Computed values

At the PBEsol on HSE06 geometries level, As on Al's site in wurtzite AlN [P63mc] (charge +1, spin 1/2, about Cs symmetry, nucleus: As with 4 N at 1.92 to 2.04 Å, part of the defect, 2.04 Å from the atom with the most spin) (remark: this charge is never the stable one; the sign means little, as η is near 1) shows a quadrupole coupling eQVzz/h of ⁷⁵As of -6.08 MHz.

According to ωB97M-V/SMD//B3LYP-D4, the second transition state in the aqueous cleavage of the B-N bond of B(OH)2-NHBH2 (a cluster model of boron nitride) by water (3 further explicit waters, in pure water, associative path; at this point: B-N breaks and 4 H transfers) has a B-N Wiberg bond order (bond to the leaving group) of 0.62, an intrinsic atomic orbital charge on the central B of 0.87 e and an intrinsic atomic orbital charge on the leaving N of -0.85 e.

At the rev-vdW-DF2 level, Mg in place of one Si atom 4.4 Å below the Si-terminated C54-TiSi2(111) surface (axes a < b < c) (remark: this method missed its lab check on pure metals; the clean surface is partly reconstructed) shows a substitution energy (Mg taken from solid Mg, Si returned to solid Si) of 1.35 eV.

According to ωB97M-V/SMD//B3LYP-D4 with 12 explicit outer waters and a learned potential's vibrations, the aqueous conversion of [Ga(C6H6O7)(H2O)4]⁺ (octahedral, singlet, ligand bound by 1 alcohol O and 1 carboxyl O, protonated at carboxyl O ×2) to [Ga(C6H6O7)(H2O)3]⁺ (octahedral, singlet, ligand bound by 1 alcohol OH and 2 carboxyl O, protonated at carboxyl O and coordinated alcohol O) (balanced by liquid water; ligand, in any protonation state: citrate) (remark: not checked against measurements; unsure by about 10 kJ/mol) has a standard Gibbs energy change at 25 °C of 3.0 kJ/mol.

According to DFT-r2SCAN, an In atom (bonded to 5 O and 1 H; to 5 O without the defect; 1.92 Å from the defect) at interstitial H (charge -1; as H on metal; nearest metals In at 1.9 Å, In at 1.9 Å, In at 2.1 Å, In at 3.0 Å and In at 3.2 Å) in indium zinc oxide (amorphous, 5 In per 1 Zn) (remark: not checked against measurements; a learned potential made the glass; usually not the lowest form at this charge; without the cell's charged background, about 0.2 eV higher per unit of positive charge; with the core hole its sign may differ) has an initial-state In 1s binding-energy shift (relative to its element's mean in the defect-free film) of 0.08 eV and an initial-state In 1s binding-energy shift (relative to the same atom without the defect) of -0.04 eV.

At the B3LYP-D4/C-PCM with no outer waters level, the monocation [Al(C6H4O2)(H2O)4]⁺ in water solution (octahedral, singlet, ligand bound by 2 phenolic O; ligand, in any protonation state: catecholate) shows a shortest bond length from Al to the ligand's phenolic O of 1.826 Å, a longest bond length from Al to the ligand's phenolic O of 1.832 Å, a shortest bond length from Al to water of 1.932 Å and a longest bond length from Al to water of 1.983 Å.

At the DFT-r2SCAN level, chromium substituting for aluminum in khatyrkite (copper dialuminide) (remark: not checked against measurements) shows a relaxation volume of -0.9 Å³, a local moment on the solute of 3.5 μB, a change in the total moment from the defect of 3.6 μB, a slope of the formation energy with tensile biaxial strain in the (001) plane of -22 meV/% and a slope of the formation energy with tensile strain under uniaxial stress along [100] of -7 meV/%.

At the CCSD(T)//ωB97X-D3(BJ) level, the IrCl3 + Br⁻ channel of DEA to gaseous IrCl3Br (remark: not checked against measurements; a ground state's spin is unsure) shows a thermochemical threshold energy at 0 K of -1.59 eV.

At the r2SCAN with semicore states level, an O atom (bonded to 2 In and 2 Zn at 1.96 to 2.20 Å) in amorphous InGaZnO_x (In/Ga/Zn molar ratio 2/3/1) (quenched sample no. 1, free of defects) (remark: such values missed their lab check; a learned potential made the glass) shows a quadrupole coupling C_Q of ¹⁷O of -1.95 MHz.

At the transition-state theory with Eckart tunneling on ωB97M-V//ωB97X-D3(BJ) level, the gas-phase conversion of WCl6 to WCl5I via protonolysis by HI with release of HCl (remark: this method missed its lab check on rates) shows a log10 of the reaction probability per collision (100 °C, high-pressure limit) of -20.5, a log10 of the reaction probability per collision (200 °C, high-pressure limit) of -16.7, a log10 of the reaction probability per collision (300 °C, high-pressure limit) of -14.2 and a log10 of the reaction probability per collision (400 °C, high-pressure limit) of -12.5.

At the HSE06 on r2SCAN+rVV10 geometries level, a freestanding (110)-oriented tetragonal HfO2 (P42/nmc) thin film with a thickness of 6 cation layers (Miller indices referred to a 3.6 × 3.6 × 5.2 Å cell, under +1.5% biaxial strain, clean surfaces, symmetry-constrained) (remark: not checked against measurements) shows an energy of the equally strained crystal that it was cut from relative to the bulk monoclinic (P21/c) phase without strain of 171.7 meV per cation.

At the DFT-PBEsol level, magnesium- and titanium-codoped wurtzite AlN, with 8.33% and 8.33% of cation sites occupied, respectively ((0001) thin film, in-plane biaxial strain 0%, one Al40Mg4Ti4N48 quasirandom supercell, homogeneous ferroelectric switching along the path through the planar h-BN-like configuration) (remark: the same calculation in r2SCAN+rVV10 missed its lab check; real films switch at far lower fields) shows an intrinsic coercive field from the path's steepest slope (forward) of 27.2 MV/cm and an intrinsic coercive field from the path's steepest slope (backward) of 26.1 MV/cm.

According to rev-vdW-DF2//r2SCAN+rVV10, the etch step HCl(g) → Cl (on 1 Ga) + H (on 1 As) (HCl splitting its H-Cl bond, starting over Ga and As) on bare GaAs(110) (1.35 nm² cell) (remark: not checked against measurements; a barrierless path may exist; a lower path may exist) has an activation barrier (from the adsorbed state) of 0.39 eV, a transition-state energy (relative to the separated reactants) of 0.12 eV, a reverse barrier of 1.28 eV and an overall barrier (largest rise from any state to a later one) of 0.39 eV.

At the ωB97M-V//ωB97X-D3(BJ) level, gaseous MoCl2(NEt2) (name: dichloro(diethylamido)molybdenum) (remark: not checked against measurements) shows an adiabatic ionization energy (the cation is rearranged) of 7.64 eV.

According to transition-state theory on r2SCAN on r2SCAN+rVV10 geometries, one Cl2 molecule in methylated silica glass (SiCOH) with three Si atoms for every two methyl groups (simulation cell Si27C18O45H54) (remark: not checked against measurements; the glass is a bond-switching model; for the intact gas, which may also react with the glass; uncertain by an order of magnitude or more; a real film may be far more permeable; in some cells a lower path may be missing, or the top is approximate, as no saddle converged, or what the saddle joins is unconfirmed) has a log10 of the permeability in mol/(m s Pa) (dilute gas, 200 °C, median over 5 cells) of -23.6 and a log10 of the permeability in mol/(m s Pa) (dilute gas, 400 °C, median over 5 cells) of -21.1.

According to scalar-relativistic Hartree-Fock, an isolated pair of neutral Hg atoms (lowest electronic state found, head-on collision, by centre-of-mass energy) (remark: not checked against measurements) has a distance of closest approach (at 1 eV) of 2.607 Å, a distance of closest approach (at 3 eV) of 2.255 Å, a distance of closest approach (at 10 eV) of 1.923 Å, a distance of closest approach (at 30 eV) of 1.640 Å, a distance of closest approach (at 100 eV) of 1.336 Å and a distance of closest approach (at 300 eV) of 1.067 Å.

At the DFT-r2SCAN level, aluminum substituting for nitrogen in hexagonal NbN (niobium nitride) [P-6m2] (element-rich limits at μ_i = μ_i(pure element) or where a vacancy formation energy reaches zero, other compounds neglected) (remark: not checked against measurements) shows a solution energy (Nb-rich, Al from bulk Al) of 6.44 eV and a solution energy (N-rich, Al from bulk Al) of 9.10 eV.

According to CCSD(T)//ωB97X-D3(BJ), the EI fragmentation PH2(SiH3) + e⁻ → [SiH3]⁺ + PH2 + 2e⁻ (gas phase) (remark: not checked against measurements) has a thermochemical threshold energy at 0 K of 11.08 eV.

According to HSE06 ΔSCF, an O atom (bonded to 2 Si at 1.64 Å with an angle of 133°; 2.9 Å from the defect's centre; 0.2 Å into the amorphous SiO2 from the interface) at a regular Si-Si bond with added F (charge +1; 1.2 Å into the Si from the interface) in a stack of nitrogen-containing SiO2 on the (001) surface of silicon (remark: atoms' shifts narrowly missed their lab check; one small model of the interface) has a core-level O 1s binding-energy shift (relative to the mean line inside the amorphous SiO2 without the defect) of 0.05 eV.

At the DD-PBE0 level, interstitial O in amorphous InGaZnO4 (at a site where it rests at charge 0 as a peroxide ion, with O bonded to Ga at 1.95 Å, Ga at 2.16 Å, and O bonded to Zn at 1.99 Å, Ga at 2.03 Å) (remark: a learned potential made the glass; not checked against measurements, and a related check on crystals missed; one site in one model; includes a lasting rearrangement of the glass) shows a transition level below conduction band (0/-2) of 0.92 eV and a transition level above valence band (0/-2) of 2.68 eV.

According to LDA on r2SCAN geometries, the (111) coherent twin boundary in cubic Cu (copper) [Fm-3m] (2% in-plane biaxial compression) (remark: not checked against measurements) has a fault energy of 19.5 mJ/m².

At the r2SCAN+rVV10//rev-vdW-DF2 level, dissociation of adsorbed SiCl2OH into SiClOH* and Cl* on Si-terminated t-MoSi2(112) (tetragonal) (remark: the same calculation in rev-vdW-DF2 missed its lab check; the saddle has no imaginary mode on a rigid slab) shows an activation barrier from the adsorbed reactant of 0.22 eV.

According to CCSD(T)//ωB97X-D3(BJ), the gas-phase dissociative ionization e⁻ + PO2Cl → PO2 + Cl⁺ + 2 e⁻ (remark: not checked against measurements) has a thermochemical threshold energy at 0 K of 16.33 eV.

At the LAK ΔSCF on r2SCAN geometries level, a Hf atom (bonded to 6 O at 2.02 to 2.24 Å and 1 C at 2.74 Å; 2.8 Å into the monoclinic HfO2(001) from the electrode's outer plane) in a stack of monoclinic HfO2(001) between TaC(001) electrodes (remark: atoms' shifts narrowly missed their lab check; one small model of the interface; a final state screened by an electron from the metal, up to 1 eV under the poorly screened one; the oxide's binding energies are probably too high) shows a difference of the Hf 4f binding energy from that of gaseous HfF4 (the solid's counted from the Fermi level, and the gas's from the vacuum level) of -8.12 eV.

According to LAK on r2SCAN geometries, a Zn atom (neighbours O at 1.93, 1.97, 2.01, 2.18 and 2.37 Å; nearest metal Ga at 2.95 Å; 4.99 Å from the defect) at an O vacancy holding one H (charge 0; as H on metal; the missing O was bonded to 2 Ga and 1 Zn; nearest metals Ga at 1.9 Å, Ga at 2.0 Å, Zn at 2.3 Å, Ga at 3.2 Å and Ga at 3.3 Å) in gallium zinc oxide (amorphous, 5 Ga per 1 Zn) (remark: not checked against measurements; a learned potential made the glass; it may ionize in a larger cell; the isotropic part lacks core polarization; this form is never the stable one in HSE06) has an isotropic ⁶⁷Zn hyperfine coupling of 22.8 MHz, a principal ⁶⁷Zn hyperfine value (smallest in size) of 22.1 MHz, a principal ⁶⁷Zn hyperfine value (middle in size) of 22.2 MHz and a principal ⁶⁷Zn hyperfine value (largest in size) of 24.2 MHz.

According to ωB97M-V without VV10//ωB97X-D3(BJ), gaseous RuH2F (name: fluorodihydridoruthenium) (remark: a species has a lower, rearranged form) has a dipole moment of 3.18 D.

At the DFT-HSE06 level, the gallium self-interstitial in GaP (gallium phosphide) (charge +2, spin 1/2, about Td symmetry, nucleus: P with 4 Ga at 2.33 to 2.37 Å, 4.57 Å from the atom with the most spin, mean of 12 alike) (remark: the isotropic part lacks core polarization) shows a principal ³¹P hyperfine value (smallest in size) of 8.23 MHz, a principal ³¹P hyperfine value (middle in size) of 8.57 MHz and a principal ³¹P hyperfine value (largest in size) of 14.8 MHz.

According to PBEsol (partly with r2SCAN force constants) + T-matrix and Boltzmann transport, arsenic substituting for silicon in β-silicon nitride (defect charge +1, concentration 1e20 cm⁻³, carrier-phonon scattering not included) (remark: the same calculation in r2SCAN missed its lab check on dopants that give free carriers; the defect's scattering is probably a little low; this method makes the pure crystal's conductivity far too high) has a mean phonon-defect scattering rate from the force-constant change alone (2 THz) of 0.041 ns⁻¹, a mean phonon-defect scattering rate from the force-constant change alone (3 THz) of 0.50 ns⁻¹, a mean phonon-defect scattering rate from the force-constant change alone (4 THz) of 0.52 ns⁻¹, a mean phonon-defect scattering rate from the force-constant change alone (6 THz) of 2.7 ns⁻¹, a mean phonon-defect scattering rate from the force-constant change alone (8 THz) of 13 ns⁻¹ and a mean phonon-defect scattering rate from the force-constant change alone (12 THz) of 38 ns⁻¹.

According to B3LYP-D4/C-PCM, the first transition state of the Si-N bond-breaking wet-etch reaction between aqueous H3PO4 and Si(NH2)3-NHSi(OH)3 (SiN_x cluster model) (3 further explicit waters, etchant at 1 mol/L, associative path; at this point: Si-O forms and H transfer) has a Si-N distance (bond to the leaving group) of 1.717 Å, a magnitude of the imaginary frequency of 142 cm-1, a Si-O distance (forming bond) of 2.286 Å and an angle between the forming bond and the bond to the leaving group of 87 degrees.

According to transition-state theory on rev-vdW-DF2//r2SCAN+rVV10, the reaction BuSH → SBu* + H* (by S-H scission; BuSH = butanethiol) on amorphous Ta2O5 surface with an OH density of 4.7 nm⁻² (1.27 nm² surface unit cell, gas-phase pressure of 10 Pa) (remark: this method missed its lab check on sticking probabilities; one patch of a glass that a learned potential made; the slab has a lower form; with estimated vibrations) has a log10 of the rate constant of the reaction from the adsorbed state in s⁻¹ (250 °C) of 5.8.

According to DFT-HSE06, lead substituting for lanthanum in A-lanthanum oxide (remark: spin-orbit coupling matters here, and is left out; r2SCAN misplaces the host's 4f levels; the host's gap may be too narrow; this method missed its lab check) has a transition level above valence band (+1/-1) of 1.77 eV and a transition level below conduction band (+1/-1) of 3.51 eV.

At the B2GP-PLYP-D3(BJ)//ωB97X-D3(BJ) level, the gas-phase dissociative ionization e⁻ + CuCp(py) → Cu(py) + Cp⁺ + 2 e⁻ (py: pyridine) (remark: not checked against measurements) shows a thermochemical threshold energy at 0 K of 11.63 eV.